First-principles data

[LDA] CaLa2Mg (P4/mmm) (remark: doubtful: it includes the strain energy of another functional's geometry): formation energy = 0.0 eV per atom
[HSE03] Ni2AgZn (P4/mmm): elastic constant C13 = 126.7 GPa, elastic constant C33 = 160.0 GPa, elastic constant C44 = 92.90 GPa, Poisson's ratio (Hill average) = 0.333, longitudinal speed of sound in a polycrystal = 4.699 km/s, transverse speed of sound in a polycrystal = 2.349 km/s
[GGA-PBEsol] Cd6Se3TeS2 (P31m): computed band gap = 0.7 eV
[r²SCAN+D3(BJ)] SrZnPtO4 (P2/m) (remark: doubtful): hole mass (harmonic mean over directions) = 1.117 m_e
[GGA-PBEsol] SrZnO2 (R-3m), pressurized to 12 GPa: lowest optical phonon at the zone centre (negative if imaginary) = 107.5 cm⁻¹
[PET-OMat-S (machine-learned potential)] MgPb2Sn2S5 (R3m): formation energy = -0.6 eV per atom
[PET-MAD-S 1.6 (machine-learned potential)] HfTiSi (I4/mmm): lowest optical phonon at the zone centre (negative if imaginary) = 95.23 cm⁻¹
[r²SCAN0] Sn3ZnO4 (Amm2), -2% biaxial strain in the (001) plane: computed band gap = 2.0 eV